Relaxed structures from a DFT study of In at the coincidence interface of Cu(111) with Al-terminated wurtzite AlN(0001)

They can include metastable forms and reference structures, such as a clean host or a free molecule. Learned potentials proposed many of the starting structures, and made any amorphous part.

A slab (Al36Cu90InN36, net moment 1 μB), relaxed in r2SCAN with the first 31 atoms held:
163
Lattice="8.849 2.1896 0 -6.3207 6.5687 0 0 0 35.53" pbc="T T F"
Al -0.415 1.694 14.159
Al 2.531 2.423 14.184
Al 5.483 3.157 14.184
Al -2.521 3.886 14.184
Al 0.422 4.619 14.184
Al 3.371 5.346 14.184
Al -4.636 6.073 14.159
Al -1.685 6.801 14.184
Al 1.267 7.539 14.159
N 2.531 8.751 14.692
N -2.099 2.185 14.769
N 0.847 2.913 14.765
N 3.795 3.642 14.85
N 1.684 5.836 14.769
N 4.637 6.56 14.765
N -3.369 7.286 14.769
N -0.42 8.023 14.765
N -1.261 5.102 14.871
Cu 2.531 8.751 16.649
Cu 6.308 2.038 16.653
Cu -1.423 2.163 16.673
Cu 3.805 2.225 16.668
Cu 1.149 2.268 16.653
Cu -0.071 4.347 16.747
Cu 2.562 4.343 16.668
Cu -2.511 4.448 16.747
Cu 5.018 4.36 16.668
Cu 1.365 6.431 16.673
Cu -1.203 6.511 16.747
Cu 3.928 6.621 16.653
Cu -3.726 6.712 16.673
In 0.447 4.606 4.476
Al 0.814 2.917 6.537
Al -1.239 5.082 6.528
Al 4.62 6.568 6.537
Al -0.358 8.012 6.497
Al 2.496 8.738 6.549
Al 1.668 5.833 6.569
Al -2.054 2.198 6.701
Al 3.764 3.673 6.817
Al -3.372 7.27 6.972
N 2.511 2.426 7.228
N 5.479 3.164 7.177
N -2.542 3.899 7.212
N 3.363 5.377 7.249
N -4.664 6.059 7.246
N -1.652 6.808 7.189
N -0.393 1.678 7.263
N 0.425 4.606 7.287
N 1.271 7.525 7.258
Al 5.493 3.15 9.149
Al -2.53 3.897 9.138
Al -1.641 6.794 9.144
Al -0.407 1.69 9.171
Al 2.506 2.442 9.19
Al 0.425 4.614 9.155
Al 3.362 5.37 9.169
Al -4.663 6.049 9.183
Al 1.269 7.529 9.153
N -2.107 2.188 9.73
N 3.798 3.647 9.716
N -3.36 7.285 9.688
N -0.418 8.027 9.748
N 0.841 2.915 9.776
N -1.263 5.1 9.753
N 1.683 5.83 9.772
N 4.642 6.554 9.766
N 2.523 8.747 9.77
Al -2.105 2.188 11.662
Al 0.843 2.916 11.685
Al 3.798 3.645 11.656
Al -1.262 5.1 11.663
Al 1.683 5.83 11.678
Al 4.64 6.556 11.679
Al -3.361 7.287 11.655
Al -0.42 8.024 11.671
Al 2.526 8.75 11.679
N -0.424 1.701 12.241
N 2.542 2.424 12.247
N -4.625 6.076 12.232
N 1.26 7.532 12.246
N 5.475 3.163 12.254
N -2.521 3.889 12.265
N 0.415 4.617 12.272
N 3.372 5.336 12.262
N -1.682 6.801 12.256
Cu 5.04 1.444 18.73
Cu -0.02 1.452 18.685
Cu 2.499 1.49 18.714
Cu 3.796 3.641 18.737
Cu 6.307 3.594 18.711
Cu 1.27 3.663 18.73
Cu 2.579 5.84 18.713
Cu 5.077 5.817 18.73
Cu -5.042 5.851 18.686
Cu 1.278 7.999 18.684
Cu -1.273 3.617 18.765
Cu 0.028 5.832 18.766
Cu -2.54 5.851 18.767
Cu 1.261 0.716 20.783
Cu -2.53 2.893 20.804
Cu 0.006 2.902 20.799
Cu 2.527 2.91 20.802
Cu 5.054 2.903 20.801
Cu 7.588 2.901 20.78
Cu -3.797 5.091 20.8
Cu -1.263 5.093 20.811
Cu 1.274 5.098 20.807
Cu 3.795 5.095 20.802
Cu -2.536 7.292 20.805
Cu 0 7.29 20.797
Cu 2.531 7.288 20.782
Cu 2.525 8.743 22.849
Cu -1.265 2.172 22.856
Cu 1.264 2.172 22.859
Cu 3.789 2.172 22.864
Cu 6.319 2.176 22.854
Cu -2.531 4.358 22.864
Cu -0.001 4.362 22.871
Cu 2.523 4.361 22.867
Cu 5.051 4.361 22.863
Cu -3.797 6.55 22.858
Cu -1.267 6.551 22.863
Cu 1.259 6.554 22.858
Cu 3.785 6.552 22.859
Cu -0.006 1.449 24.92
Cu 2.524 1.441 24.923
Cu 5.053 1.442 24.919
Cu -1.268 3.633 24.934
Cu 1.255 3.631 24.936
Cu 3.783 3.631 24.924
Cu 6.314 3.637 24.919
Cu -5.065 5.822 24.918
Cu -2.53 5.817 24.921
Cu -0.006 5.82 24.934
Cu 2.513 5.819 24.923
Cu 5.046 5.821 24.923
Cu 1.256 8.014 24.918
Cu 1.25 0.708 26.971
Cu -2.532 2.902 26.98
Cu -0.01 2.919 27.017
Cu 2.51 2.898 26.982
Cu 5.048 2.896 26.969
Cu 7.578 2.899 26.967
Cu -3.802 5.09 26.971
Cu -1.255 5.075 27.016
Cu 1.233 5.075 27.017
Cu 3.778 5.087 26.97
Cu -2.537 7.272 26.968
Cu -0.008 7.269 26.979
Cu 2.519 7.272 26.971
Cu -1.288 2.145 28.99
Cu 1.268 2.144 28.993
Cu 3.78 2.171 29.019
Cu 6.308 2.162 29.019
Cu -2.563 4.356 28.991
Cu 2.544 4.354 28.991
Cu 5.054 4.356 29.019
Cu -3.798 6.537 29.019
Cu 3.773 6.545 29.02
Cu -1.285 6.569 28.989
Cu 1.266 6.568 28.992
Cu 2.523 8.742 29.02

A slab (Al36Cu91InN36, net moment 1 μB), relaxed in r2SCAN with the first 31 atoms held:
164
Lattice="8.849 2.1896 0 -6.3207 6.5687 0 0 0 35.53" pbc="T T F"
Al -0.415 1.694 14.159
Al 2.531 2.423 14.184
Al 5.483 3.157 14.184
Al -2.521 3.886 14.184
Al 0.422 4.619 14.184
Al 3.371 5.346 14.184
Al -4.636 6.073 14.159
Al -1.685 6.801 14.184
Al 1.267 7.539 14.159
N 2.531 8.751 14.692
N -2.099 2.185 14.769
N 0.847 2.913 14.765
N 3.795 3.642 14.85
N 1.684 5.836 14.769
N 4.637 6.56 14.765
N -3.369 7.286 14.769
N -0.42 8.023 14.765
N -1.261 5.102 14.871
Cu 2.531 8.751 16.649
Cu 6.308 2.038 16.653
Cu -1.423 2.163 16.673
Cu 3.805 2.225 16.668
Cu 1.149 2.268 16.653
Cu -0.071 4.347 16.747
Cu 2.562 4.343 16.668
Cu -2.511 4.448 16.747
Cu 5.018 4.36 16.668
Cu 1.365 6.431 16.673
Cu -1.203 6.511 16.747
Cu 3.928 6.621 16.653
Cu -3.726 6.712 16.673
In 2.553 2.417 4.476
Al 0.877 2.916 6.53
Al 3.767 3.653 6.534
Al -4.233 4.403 6.539
Al -1.277 5.107 6.534
Al -6.261 6.535 6.507
Al 2.937 0.731 6.569
Al 1.723 5.794 6.697
Al -0.458 8.009 6.821
Al -2.093 2.201 6.974
N -0.392 1.676 7.193
N 5.465 3.164 7.227
N -2.543 3.915 7.238
N 0.405 4.612 7.211
N -1.707 6.783 7.249
N 1.263 7.528 7.185
N 2.539 2.431 7.287
N 3.407 5.347 7.256
N -4.619 6.078 7.259
Al 0.417 4.606 9.137
Al -0.376 1.684 9.152
Al 2.533 2.425 9.155
Al 5.451 3.155 9.19
Al -2.538 3.923 9.173
Al 3.388 5.344 9.161
Al -4.625 6.076 9.154
Al -1.705 6.79 9.168
Al 1.281 7.532 9.158
N -2.096 2.186 9.687
N 1.688 5.824 9.73
N -0.421 8.016 9.72
N 2.533 8.745 9.745
N 0.849 2.917 9.756
N 3.789 3.645 9.771
N -1.256 5.102 9.762
N 4.635 6.564 9.773
N -3.37 7.294 9.773
Al -2.1 2.187 11.655
Al 0.85 2.915 11.671
Al 3.791 3.643 11.675
Al -1.257 5.102 11.67
Al 1.686 5.826 11.662
Al 4.636 6.561 11.681
Al -3.367 7.291 11.679
Al -0.421 8.019 11.666
Al 2.534 8.749 11.668
N -0.421 1.7 12.229
N 5.482 3.161 12.246
N -4.63 6.074 12.246
N 1.262 7.53 12.229
N 2.536 2.428 12.27
N -2.52 3.885 12.258
N 0.421 4.616 12.265
N 3.369 5.34 12.265
N -1.678 6.801 12.264
Cu 5.04 1.443 18.731
Cu -0.02 1.451 18.685
Cu 2.499 1.49 18.713
Cu 3.795 3.642 18.737
Cu 6.307 3.594 18.712
Cu 1.27 3.663 18.731
Cu 2.58 5.839 18.713
Cu 5.077 5.817 18.73
Cu -5.042 5.851 18.685
Cu 1.279 7.999 18.685
Cu -1.273 3.618 18.765
Cu 0.028 5.832 18.766
Cu -2.54 5.852 18.766
Cu 1.261 0.717 20.782
Cu -2.53 2.894 20.805
Cu 0.006 2.902 20.799
Cu 2.528 2.91 20.802
Cu 5.055 2.903 20.802
Cu 7.587 2.901 20.781
Cu -3.796 5.093 20.799
Cu -1.263 5.095 20.81
Cu 1.277 5.099 20.805
Cu 3.797 5.096 20.802
Cu -2.536 7.293 20.806
Cu 0.001 7.291 20.798
Cu 2.532 7.288 20.781
Cu 2.525 8.741 22.849
Cu -1.266 2.17 22.857
Cu 1.263 2.17 22.858
Cu 3.789 2.173 22.867
Cu 6.318 2.174 22.858
Cu -2.533 4.36 22.863
Cu 0 4.36 22.863
Cu 2.527 4.361 22.867
Cu 5.052 4.36 22.867
Cu -3.798 6.551 22.857
Cu -1.268 6.552 22.863
Cu 1.262 6.553 22.857
Cu 3.787 6.552 22.858
Cu -0.007 1.443 24.921
Cu 2.521 1.443 24.926
Cu 5.051 1.445 24.926
Cu -1.271 3.633 24.924
Cu 1.258 3.632 24.926
Cu 3.786 3.634 24.932
Cu 6.315 3.634 24.926
Cu -5.065 5.824 24.921
Cu -2.536 5.823 24.924
Cu -0.006 5.824 24.923
Cu 2.521 5.824 24.926
Cu 5.049 5.824 24.927
Cu 1.258 8.014 24.921
Cu 1.254 0.708 26.982
Cu -2.538 2.898 26.982
Cu -0.01 2.897 26.981
Cu 2.518 2.897 26.984
Cu 5.048 2.898 26.984
Cu 7.576 2.897 26.981
Cu -3.804 5.088 26.982
Cu -1.275 5.088 26.98
Cu 1.254 5.087 26.982
Cu 3.782 5.088 26.984
Cu -2.538 7.277 26.982
Cu -0.009 7.277 26.981
Cu 2.518 7.277 26.981
Cu -1.273 2.167 29.023
Cu 1.255 2.166 29.025
Cu 3.784 2.166 29.025
Cu 6.312 2.167 29.024
Cu -2.538 4.357 29.022
Cu -0.01 4.356 29.022
Cu 2.518 4.356 29.025
Cu 5.048 4.357 29.024
Cu -3.802 6.546 29.024
Cu -1.273 6.546 29.023
Cu 1.254 6.546 29.023
Cu 3.782 6.546 29.025
Cu 2.519 8.735 29.024
